Simulation summary

tetragonal Zn$_{2}$MgSSe$_{2}$ in No. 119
functional: DFT (LDA)
theoretical bandgap: 1.64 eV

trigonal niobium monosulfide in No. 164, Bi-on-Nb substitution, 1/18 substitution
functional: PET-MAD-S 1.6 (machine-learned potential)
substitutional energy: 3.83 eV

D019 SnNi$_{3}$, Co-on-Sn substitution, 1/6 substitution
functional: DFT-r2SCAN
remark: doubtful
cell spin magnetic moment: 5.158 μ_B

orthorhombic Sn$_{2}$ZnAg$_{6}$ in No. 71, neutral vacant Ag site (10-fold site), 27-atom supercell, elemental reference states
functional: DFT (LDA)
remark: doubtful: it includes the strain energy of another functional's geometry
formation energy: 1.14 eV

Al$_{2}$Mg$_{2}$S$_{2}$Se$_{3}$, neutral vacant Se site (6-fold site) in a sheet, 36-site supercell
functional: HISS
theoretical largest energy gap near the Fermi level: 1.648 eV
theoretical highest occupied to lowest unoccupied eigenvalue gap: 0.422 eV

Zr5Pb3Sn in P63/mcm, In substituting for Sn, 1 in 4
functional: DFT (LDA)
remark: doubtful: it includes the strain energy of another functional's geometry
substitutional energy: 0.47 eV

CaAuAl in P-62m
functional: PET-OMAD-S (machine-learned potential)
remark: without LO-TO splitting
top zone-centre optical mode: 269 cm-1

cubic NiRuY$_{2}$ in No. 225, neutral vacant Ni site, 32-atom supercell, elemental reference states
functional: DFT-PBEsol
formation energy: 0.67 eV

tetragonal GaAlZnSiAs$_{4}$ in No. 82
functional: TASK
conduction-band effective mass: 0.35 mₑ

tetragonal Ru$_{3}$MoV$_{2}$(101) surface in No. 123, film 11.1 angstroms in thickness
functional: DFT (LDA)
electron work function: 3.82 eV

La2VPt3Si4 in P-4m2
functional: HSEsol
average DOS within approximately ±0.4 eV of the Fermi level: 0.341 states/eV per atom
degree of spin polarisation around E$_{F}$: -5.36 %
maximum atom-resolved spin moment: 2.303 μ_B

cubic InCoIrHf in No. 216
functional: DFT-PBEsol
unit-cell parameter a: 6.327 angstrom
ρ$_{calc}$: 14.28 g/cm³
mean nearest-neighbour (NN) spacing: 2.739 angstrom
mean bond length at the In site for 8-fold coordination: 2.739 angstrom